Calculated properties

Compound, Theory, Remark, Pt Hirshfeld charge (product) [e]
gas-phase reaction of Pt(CH2CHCH2)2 with HBr giving the oxidative-addition product PtH(CH2CHCH2)2Br, ωB97X-D3(BJ), the path may end in a higher isomer of the product, 0.45